Zn2TeSe [No. 122]; r²SCAN's bands fitted to HSE06's (with spin-orbit coupling); HSE06 band gap of the underlying bands, including spin–orbit coupling 1.95 eV